Compound & Symmetry & System & Method & Remark & Result \\
\hline
MgO & Fm-3m & C substituting for Mg & r2SCAN with HSE06 band edges & further charges may be stable & emission peak if radiative (electron capture at charge +2) 1.38 eV \\
Ga2BaGe2O8 & P2_1/c & F substituting for O, site 4e at 0.43 0.19 0.57 & r2SCAN with HSE06 band edges & - & emission peak if radiative (hole capture at charge -1) 1.52 eV \\
coesite (SiO2) & - & native Si interstitial & r2SCAN with HSE06 band edges & - & emission peak if radiative (hole capture at charge 0) 2.49 eV \\
Ca3Ga2N4 & C2/c & interstitial Ga & r2SCAN with HSE06 band edges & - & emission peak if radiative (electron capture at charge +2) 0.60 eV; emission width at 300 K (electron capture at charge +2) 0.59 eV \\